Calculated properties

Q: What does HSE06 on r²SCAN geometries give for an O atom (bonded to 2 In and 1 Ga; 3.31 Å from the defect) at an O vacancy (charge 0; the missing O was bonded to 1 In and 2 Ga; nearest metals Ga at 1.9 Å, In at 2.2 Å, Ga at 3.0 Å, In at 3.0 Å and Zn at 3.5 Å) in amorphous InGaZnO4 (remark: such values missed their lab check; a learned potential made the glass; includes a lasting rearrangement of the glass)?
A: The quadrupole coupling C_Q of ¹⁷O is 5.22 MHz.